Calculated properties

| Formula | Case | Functional | Remark | Result |
|---|---|---|---|---|
| bare Ti(0001) substrate | ordered monolayer of the thiol C18H38S (R-SH → RS* + ½ H2, R = octadecyl), 4.49 molecules per nm², 1 per cell | optB88-vdW on rev-vdW-DF2 geometries | this kind of calculation missed its lab check; r2SCAN+rVV10's magnetism here may be an artefact; such changes were mostly too negative; noisy by about 0.05 eV; without spin, though the layer may be magnetic | change in work function on coating -1.91 eV |
| bare monoclinic HfO2(001) substrate | ordered monolayer of the phosphonic acid C6H2F5O3P (R-PO(OH)2 → RPO3H* + H*, R = pentafluorophenyl, H* on a surface anion), 1.9 molecules per nm², 1 per cell | rev-vdW-DF2 | this kind of calculation missed its lab check; such changes were mostly too negative; the surface may rebuild to a lower form; protons moved, so the layer isn't quite the equation's product; includes a rearrangement of the surface; the reference surface relaxed to a lower form | change in work function on coating (the step in the vacuum level, with no band bending) -1.20 eV |
| unmodified NiAl (110) surface | ordered monolayer of the carboxylic acid C13H23F3O2 (R-COOH → RCOO* + ½ H2, R = 12,12,12-trifluorododecyl), 2.89 molecules per nm², 1 per cell | rev-vdW-DF2 | this kind of calculation missed its lab check; such changes were mostly too negative | change in work function on coating -1.08 eV |
| bare Cu(110) substrate | ordered monolayer of the carboxylic acid C13H26O2 (R-COOH → RCOO* + ½ H2, R = dodecyl), 5.58 molecules per nm², 1 per cell | optB88-vdW on rev-vdW-DF2 geometries | this kind of calculation missed its lab check; such changes were mostly too negative; noisy by about 0.05 eV; a thicker slab binds a little more weakly | change in work function on coating -0.08 eV |
| unmodified RuAl (110) surface | ordered monolayer of the carboxylic acid C13H26O2 (R-COOH → RCOO* + ½ H2, R = dodecyl), 3.19 molecules per nm², 2 per cell | optB88-vdW on rev-vdW-DF2 geometries | this kind of calculation missed its lab check; r2SCAN+rVV10's magnetism here may be an artefact; such changes were mostly too negative; noisy by about 0.05 eV | change in work function on coating -1.04 eV |
| bare Al(111) substrate | ordered monolayer of the alkyne C10H18 (R-C≡CH → RCC* + ½ H2, R = octyl), 3.63 molecules per nm², 1 per cell | r2SCAN+rVV10 on rev-vdW-DF2 geometries | this kind of calculation missed its lab check; such changes were mostly too negative; a thicker slab binds a little more weakly | change in work function on coating -1.34 eV |
| bare Rh(111) substrate | ordered monolayer of the carboxylic acid C12H24O2 (R-COOH → RCOO* + ½ H2, R = undecyl), 4.6 molecules per nm², 2 per cell | rev-vdW-DF2 | this kind of calculation missed its lab check; such changes were mostly too negative | change in work function on coating -1.55 eV |
| bare tetragonal W2N(001), of the β-Mo2N type | ordered monolayer of the thiol C10H5F17S (R-SH → RS* + ½ H2, R = 1H,1H,2H,2H-perfluorodecyl), 3.64 molecules per nm², 2 per cell | optB88-vdW on rev-vdW-DF2 geometries | this kind of calculation missed its lab check; such changes were mostly too negative; noisy by about 0.05 eV | change in work function on coating 0.21 eV |
| bare wurtzite ZnO(10-10) | ordered monolayer of the thiol C6H5F9S (R-SH → RS* + H*, R = 1H,1H,2H,2H-perfluorohexyl, H* on a surface anion), 1.99 molecules per nm², 1 per cell | BEEF-vdW on rev-vdW-DF2 geometries | this kind of calculation missed its lab check; such changes were mostly too negative | change in work function on coating (the step in the vacuum level, with no band bending) -0.05 eV |
| bare Ta(110) substrate | ordered monolayer of the carboxylic acid C13H26O2 (R-COOH → RCOO* + ½ H2, R = dodecyl), 5.21 molecules per nm², 2 per cell | BEEF-vdW on rev-vdW-DF2 geometries | this kind of calculation missed its lab check; such changes were mostly too negative; a carboxylate has bent over, and binds through its carbon too | change in work function on coating -1.19 eV |
| unmodified GaN (10-10) surface | ordered monolayer of the phosphonic acid C12H11O3P (R-PO(OH)2 → RPO3H* + H*, R = biphenyl-4-yl, H* on a surface anion), 2.43 molecules per nm², 2 per cell | r2SCAN+rVV10 on rev-vdW-DF2 geometries | this kind of calculation missed its lab check; such changes were mostly too negative; protons moved, so the layer isn't quite the equation's product | change in work function on coating (the step in the vacuum level, with no band bending) 1.23 eV |
| bare Au(111) substrate | ordered monolayer of the sulfonic acid C6H6O3S (R-SO3H → RSO3* + ½ H2, R = phenyl), 3.43 molecules per nm², 1 per cell | BEEF-vdW on rev-vdW-DF2 geometries | this kind of calculation missed its lab check; such changes were mostly too negative; without the herringbone reconstruction | change in work function on coating -1.21 eV |
| unmodified TiC (100) surface | ordered monolayer of the phosphonic acid C8H19O3P (R-PO(OH)2 → RPO3H* + ½ H2, R = octyl), 3.57 molecules per nm², 1 per cell | BEEF-vdW on rev-vdW-DF2 geometries | this kind of calculation missed its lab check; such changes were mostly too negative | change in work function on coating -0.04 eV |
| bare tetragonal SrTiO3(001), SrO-ended | ordered monolayer of the thiol C12H26S (R-SH → RS* + H*, R = dodecyl, H* on a surface anion), 4.95 molecules per nm², 3 per cell | optB88-vdW on rev-vdW-DF2 geometries | this kind of calculation missed its lab check; such changes were mostly too negative; protons moved, so the layer isn't quite the equation's product | change in work function on coating (the step in the vacuum level, with no band bending) 1.96 eV |
| bare Ag(111) substrate | ordered monolayer of the phosphonic acid C7H9O3P (R-PO(OH)2 → RPO3H* + ½ H2, R = benzyl), 3.97 molecules per nm², 2 per cell | rev-vdW-DF2 | this kind of calculation missed its lab check; such changes were mostly too negative | change in work function on coating -0.48 eV |
| bare Ir(111) substrate | ordered monolayer of the thiol C6HF5S (R-SH → RS* + ½ H2, R = pentafluorophenyl), 3.14 molecules per nm², 2 per cell | r2SCAN+rVV10 on rev-vdW-DF2 geometries | this kind of calculation missed its lab check; such changes were mostly too negative; a ring has leant over, and binds through its carbons | change in work function on coating -0.43 eV |
| Si(111) with every atop Si site capped by one H atom | ordered monolayer of the alkene C13H24 (Si-H* + R-CH=CH2 → Si-CH2CH2R*, R = undec-10-enyl), 3.91 molecules per nm², 2 per cell | optB88-vdW on rev-vdW-DF2 geometries | this kind of calculation missed its lab check; such changes were mostly too negative | change in work function on coating (the step in the vacuum level, with no band bending) -0.50 eV |
| unmodified TiN (100) surface | ordered monolayer of the phosphonic acid C11H25O4P (R-PO(OH)2 → RPO3H* + ½ H2, R = 11-hydroxyundecyl), 3.2 molecules per nm², 2 per cell | BEEF-vdW on rev-vdW-DF2 geometries | this kind of calculation missed its lab check; such changes were mostly too negative | change in work function on coating 1.06 eV |
| bare (0001) surface of θ-TaN ending in an Ta layer | ordered monolayer of the phosphonic acid C6H7O3P (R-PO(OH)2 → RPO3H* + ½ H2, R = phenyl), 3.36 molecules per nm², 1 per cell | rev-vdW-DF2 | this kind of calculation missed its lab check; such changes were mostly too negative; a packing that reacted further is lower, so the layer may not last | change in work function on coating -3.15 eV |
| bare Ni(111) | ordered monolayer of the phosphonic acid C12H11O3P (R-PO(OH)2 → RPO3H* + ½ H2, R = biphenyl-4-yl), 3.21 molecules per nm², 1 per cell | optB88-vdW on rev-vdW-DF2 geometries | this kind of calculation missed its lab check; such changes were mostly too negative; noisy by about 0.05 eV | change in work function on coating -1.18 eV |
| bare Ru(0001) | ordered monolayer of the carboxylic acid C8H8O2 (R-COOH → RCOO* + ½ H2, R = benzyl), 4.54 molecules per nm², 2 per cell | r2SCAN+rVV10 on rev-vdW-DF2 geometries | this kind of calculation missed its lab check; such changes were mostly too negative | change in work function on coating -1.38 eV |
| bare MgO(100) | ordered monolayer of the thiol C18H38S (R-SH → RS* + H*, R = octadecyl, H* on a surface anion), 3.25 molecules per nm², 2 per cell | r2SCAN+rVV10 on rev-vdW-DF2 geometries | this kind of calculation missed its lab check; such changes were mostly too negative; protons moved, so the layer isn't quite the equation's product | change in work function on coating (the step in the vacuum level, with no band bending) 0.62 eV |
| unpassivated (110) face of rutile-structured TiO2 | ordered monolayer of the sulfonic acid C10H5F17O3S (R-SO3H → RSO3* + H*, R = 1H,1H,2H,2H-perfluorodecyl, H* on a surface anion), 3.49 molecules per nm², 2 per cell | rev-vdW-DF2 | this kind of calculation missed its lab check; sensitive to the slab's thickness; such changes were mostly too negative | change in work function on coating (the step in the vacuum level, with no band bending) 1.10 eV |
| unpassivated (110) face of rutile-structured GeO2 | ordered monolayer of the thiol C4H10S (R-SH → RS* + H*, R = butyl, H* on a surface anion), 3.74 molecules per nm², 2 per cell | rev-vdW-DF2 | this kind of calculation missed its lab check; sensitive to the slab's thickness; such changes were mostly too negative | change in work function on coating (the step in the vacuum level, with no band bending) -1.89 eV |